Co5Ni4 (I4/mmm), neutral Co vacancy (next to 6 Co and 6 Ni), 27-atom cell, Co-rich
functional: r²SCAN
formation energy: 1.82 eV

vanadium dibromide (VBr$_{2}$) (P$\bar{3}$m1, #164), neutral missing Br atom, 27-site supercell, μ_V at the V-rich limit
functional: rVV10
remark: not the ground state
formation energy: 2.24 eV

orthorhombic gallium sesquiselenide, neutral Se interstitial, 45-site supercell, μ_Se at the Se-rich limit
functional: HSE06
remark: doubtful: it includes the strain energy of another functional's geometry
formation energy: 1.69 eV

InSc$_{2}$Mg (Cmcm, #63), neutral missing Mg atom, 32-atom cell, chemical potentials of the pure elements
functional: HSE06
remark: doubtful: it includes the strain energy of another functional's geometry
formation energy: 1.41 eV

TaTlF$_{6}$ (R$\bar{3}$, #148), neutral interstitial H atom, 32-atom cell, chemical potentials of the pure elements
functional: AM05
remark: doubtful: it includes the strain energy of another functional's geometry
formation energy: 2.24 eV

FeB-type hafnium monosilicide (Pnma, #62), neutral Si interstitial, 32-site supercell, μ_Si at the Si-rich limit
functional: PET-MAD-S 1.6 (machine-learned potential)
formation energy: 4.24 eV

Mo12PtAg2Al (P2/m), neutral Mo-on-Ag antisite (site 2 of 2), 32-atom cell, from the pure elements
functional: SevenNet-0 (machine-learned potential)
formation energy: -1.44 eV

RhPt2Zn4 (I4/mmm), neutral Pt interstitial, 28-atom cell, from the pure elements
functional: GGA-PBEsol
formation energy: -0.93 eV